Ru₆₅C₃₅ in amorphous form (melt-quenched) was studied in r2SCAN on PBEsol geometries (remark: some light atoms bonded to each other; not fully relaxed; a learned potential made the glass), where its approximate Ru share of the PDOS at E_F equals 97 % and its approximate C share of the PDOS at E_F equals 3 %.
Hf lattice sites left vacant at random in HfN (Fm-3m, cubic) (5.8 per 100 lattice sites, or 12% of the Hf sites) was studied in r2SCAN on PBEsol geometries, where its approximate Hf share of the projected DOS at the Fermi level equals 82 % and its approximate N share of the projected DOS at the Fermi level equals 18 %.
A random distribution of interstitial carbon in AlNi (Pm-3m, cubic) (6.1 per 100 lattice sites, begun on the site that a learned potential chose) was studied in r2SCAN on PBEsol geometries (remark: the interstitials may not be on their most stable site; many interstitials left their starting site), where its approximate Ni share of the projected DOS at the Fermi level equals 88 %, its approximate Al share of the projected DOS at the Fermi level equals 8 % and its approximate C share of the projected DOS at the Fermi level equals 4 %.
Random substitution of tantalum by copper in Ta₂N (P-3m1, trigonal) (3.0 per 100 lattice sites, or 5% of the Ta sites) was studied in r2SCAN on PBEsol geometries, where its approximate Ta share of the projected DOS at the Fermi level equals 92 %, its approximate N share of the projected DOS at the Fermi level equals 6 % and its approximate Cu share of the projected DOS at the Fermi level equals 2 %.